DFT-r2SCAN run on monoclinic AgRu2La4 (Cc) finished: Ag 4d orbital occupancy per atom = 9.7, occupied Ag 4d band center relative to the Fermi level = -5.20 eV
r2SCAN+U run on rhombohedral Cr2ScYO6 (R3) finished: Y 4d orbital occupancy per atom = 1.2, Y 4d-band center vs. VBM (occupied states) = -3.73 eV, Sc 3d orbital occupancy per atom = 1.2, Sc 3d-band center vs. VBM (occupied states) = -3.57 eV, Cr 3d orbital occupancy per atom = 4.1, Cr 3d-band center vs. VBM (occupied states) = -2.22 eV
r2SCAN+U run on Cr3Sb(PO4)4 (Pm) finished: P 3p orbital occupancy per atom = 1.1, P 3p-band center vs. VBM (occupied states) = -6.64 eV, O 2p orbital occupancy per atom = 5.0, O 2p-band center vs. VBM (occupied states) = -4.52 eV
DFT-r2SCAN run on rhombohedral GaAu2Ge (R3m) finished: Au 5d orbital occupancy per atom = 9.6, occupied Au 5d band center relative to the Fermi level = -5.04 eV, Ga 4s orbital occupancy per atom = 1.5, occupied Ga 4s band center relative to the Fermi level = -6.18 eV, Ga 4p orbital occupancy per atom = 2.0, occupied Ga 4p band center relative to the Fermi level = -4.32 eV